First-principles data

tetragonal BaSiP$_2$ (space group I$\bar{4}$2d) was studied in r²SCAN+rVV10, where its electron density of states mass equals 0.47 m_e, its effective density of conduction states at 300 K equals 8e+18 per cm³, its distance to the next conduction band equals 1.81 eV, its hole mass equals 0.62 m_e, its hole density of states mass equals 0.65 m_e and its effective density of valence states at 300 K equals 1.3e+19 per cm³.
rhombohedral Ba$_3$Zr$_2$S$_6$ (space group R$\bar{3}$c) was studied in r²SCAN+rVV10, where its shear modulus equals 34.6 GPa, its Young's modulus equals 87.3 GPa, its Poisson ratio equals 0.26, its density equals 4.67 g/cm³, its hydrostatic bulk modulus equals 60.4 GPa and its universal anisotropy index equals 0.14.
Pd2Pt7CuSb2 (space group Cmmm) was studied in r²SCAN, where its absorption of a small sphere in water (400 to 700 nm) equals 13 μm²/μm³ and its absorption of a small sphere in water (700 to 1350 nm) equals 3.4 μm²/μm³.
orthorhombic Na$_5$WO$_4$N (space group Cmc2$_1$) was studied in r²SCAN shifted to the HSE06 gap, where its onset of direct absorption at 1 per μm equals 4.83 eV, its theoretical onset above band gap equals 0.16 eV, its onset of direct absorption at 10 per μm equals 4.99 eV, its direct absorption at 589 nm equals 0.00 per μm and its efficiency of an ideal solar cell 0.5 μm thick by direct absorption equals 0.0 %.